Calculated properties

Compound, Case, Method, Remark, Result
bond-breaking step that turns adsorbed CH3CH(CH2)CH3 into adsorbed CH3C(CH2)CH3 plus hydrogen adatom on Al/Ni-terminated NiAl(110), -, RPBE//rev-vdW-DF2, -, "E_TS − E_IS, with the adsorbed reactant as initial state 0.74 eV"
CNC(CH2)NC* dissociation into CH2CNC* and CN* on N-precovered Ru(0001) (3.9 N/nm²), slab cell with a surface area of 1.02 nm², r2SCAN+rVV10//rev-vdW-DF2, "the same calculation in rev-vdW-DF2 missed its lab check on clean surfaces' barriers; the layer rearranges into a higher form than its reference, and a lower one may exist; the search may have missed a lower arrangement of the layer", "E_TS − E_IS, with the adsorbed reactant as initial state 1.17 eV; E_TS − E(separately adsorbed products) 1.02 eV; change in apparent activation energy relative to the clean surface, both measured from the gas phase 1.26 eV"
SiH3(a) → SiH2(a) + H(a) on the Si-terminated (111) face of NiSi2, -, optB88-vdW//rev-vdW-DF2, the same calculation in rev-vdW-DF2 missed its lab check, "E_TS − E_IS, with the adsorbed reactant as initial state 0.84 eV"
dissociation step *Co(CH2CHCH2)(CO)3 → *Co(CH2CHCH2)(CO)2 + *CO on the (100) facet of CoSi terminated by both Co and Si, -, rev-vdW-DF2, this method missed its lab check, "E_TS − E_IS, with the adsorbed reactant as initial state 0.36 eV; TS energy vs. gas-phase reactant -1.65 eV"
bond-breaking step that turns adsorbed Al(C2H5)F into adsorbed Al(C2H5) plus fluorine adatom on Al/Ir-terminated IrAl(110), -, r2SCAN+rVV10//rev-vdW-DF2, the same calculation in rev-vdW-DF2 missed its lab check, "E_TS − E_IS, with the adsorbed reactant as initial state 1.04 eV"
bond-breaking step that turns adsorbed CH2CH into adsorbed CH2C plus hydrogen adatom on Al/Sc-terminated Al3Sc(111), -, r2SCAN+rVV10//rev-vdW-DF2, the same calculation in rev-vdW-DF2 missed its lab check, "E_TS − E_IS, with the adsorbed reactant as initial state 1.10 eV"
SiH2N(CH3)2(a) → SiHN(CH3)2(a) + H(a) on the Si-terminated (10-12) face of NbSi2, -, optB88-vdW//rev-vdW-DF2, the same calculation in rev-vdW-DF2 missed its lab check, "E_TS − E_IS, with the adsorbed reactant as initial state 0.45 eV"
reaction Co(Cp)* → Co(cyclo[CCHCHCHCH])* + H* on Si-terminated CoSi2(111), -, rev-vdW-DF2, this method missed its lab check, "E_TS − E_IS, with the adsorbed reactant as initial state 1.92 eV"
SiH3N(CH3)2* → SiH2N(CH3)2* + H* on W(110), -, RPBE//rev-vdW-DF2, it probably has a faster way to split, "E_TS − E_IS, with the adsorbed reactant as initial state 0.09 eV; TS energy vs. gas-phase reactant -1.96 eV"
H2(a) → 2 H(a) over Ir(111) predosed with O to 9.7 atoms/nm², slab cell with a surface area of 1.03 nm², RPBE//rev-vdW-DF2, "the barrier may be too high, as the path starts above the reactants' lowest state; a stray imaginary mode, so a lower structure may lie near; the layer rearranges into a higher form than its reference, and a lower one may exist; the search may have missed a lower arrangement of the layer; DFT didn't follow the whole path", "E_TS − E_IS, with the adsorbed reactant as initial state 0.57 eV; TS energy vs. gas-phase reactant 0.59 eV"
the reaction Al(N(CH3)2)F2* → AlF2* + N(CH3)2* on Al/Co-terminated CoAl(110), -, RPBE//rev-vdW-DF2, -, "E_TS − E_IS, with the adsorbed reactant as initial state 0.82 eV; TS energy vs. gas-phase reactant -0.28 eV"
splitting of adsorbed CH4 into adsorbed CH3 and one hydrogen adatom on the nitrogen-terminated (10-11) plane of epsilon-phase TaN, -, r2SCAN+rVV10//rev-vdW-DF2, the same calculation in rev-vdW-DF2 missed its lab check, "E_TS − E_IS, with the adsorbed reactant as initial state 0.31 eV; TS energy vs. gas-phase reactant -0.23 eV"
surface reaction CH2NH2(ads) → CH2NH(ads) + H(ads) on ScSi(010) with mixed Sc/Si termination (c < a < b), -, RPBE//rev-vdW-DF2, -, "E_TS − E_IS, with the adsorbed reactant as initial state 1.16 eV"
the reaction HCOO* → HCO* + O* on Co(0001), -, RPBE//rev-vdW-DF2, -, "E_TS − E_IS, with the adsorbed reactant as initial state 1.14 eV"
dissociation of adsorbed NH3 into adsorbed NH2 and an adsorbed H atom on Si-terminated PtSi(011) (axes b < a < c), -, rev-vdW-DF2, this method missed its lab check, "E_TS − E_IS, with the adsorbed reactant as initial state 0.86 eV; TS energy vs. gas-phase reactant -0.32 eV"
the reaction CH3C(CH2)(CH3)NH2* → CH3C(CH2)CH3* + NH2* on N/Ti-terminated TiN(100), -, rev-vdW-DF2, this method missed its lab check, "E_TS − E_IS, with the adsorbed reactant as initial state 0.86 eV"